First-principles data

a free-standing (001) film of 2 cation layers cut from polar orthorhombic (Pca21) ZrO2, polar axis c, with 2 H2O taken up on each face per 27 Å² cell by r2SCAN on r2SCAN+rVV10 geometries (remark: the same calculation in r2SCAN+rVV10 missed its lab check; includes the effect of the field from its faces' net charge; it may have no barrier to the lower form; rough, as the bare film leaves this phase; only metastable) => E_ads per H₂O on the clean slab (negative if exothermic) -1.194 eV
a free-standing (001) film of 6 cation layers cut from polar orthorhombic (Pca21) Hf0.5Zr0.5O2, polar axis c, Hf and Zr in alternate planes, with 1 × (O²⁻ added on the positive face and O²⁻ taken off on the negative face) per 26 Å² cell, faces named by its polarization as cut by one-shot HSE06 on r2SCAN+rVV10 orbitals and geometries (remark: not checked against measurements; the film left that phase as it relaxed, and what it became depends on the search; rough, as the bare film leaves this phase) => surface charge-pair formation energy E_f with respect to the clean film (per pair, negative when favoured) 0.000 eV
polar o-phase (Pca21) HfO₂ (011) film with 8 layers of metal ions and vacuum on both sides, polar axis c, with 1 × (O added as a peroxide) on each face per 37 Å² cell by one-shot HSE06 on r2SCAN+rVV10 orbitals and geometries (remark: not checked against measurements; includes the effect of the field from its faces' net charge; the bare film is only metastable; it may have no barrier to the lower form; only metastable) => reaction energy per O added to the bare film as a peroxide from O₂ (negative if favourable) 0.261 eV